Compound, Symmetry, System, Theory, Remark, Surface formation energy [J m-2]
GaAlSb2, #31, "(100) surface plane, film thickness 17.3 Å", DFT-PBEsol, -, 0.53
Ti4CoGe3, #140, "(101) surface plane, film thickness 11.0 Å", DFT-HSE06, doubtful: it includes the strain energy of another functional's geometry, 1.89